{"compound": "hafnium monosilicide (110) on a BiAlO3 (11-20) substrate", "method": "r²SCAN+rVV10 with HSE06 band edges", "remark": "this method failed a lab check: a barrier's change between two metals on one substrate", "n-type Schottky barrier [eV]": 0.625, "p-type Schottky barrier [eV]": 3.06}
{"compound": "film of palladium monogermanide on SiGe (110)", "method": "r²SCAN with HSE06 band edges", "n-type Schottky barrier [eV]": 0.693, "p-type Schottky barrier [eV]": 0.342}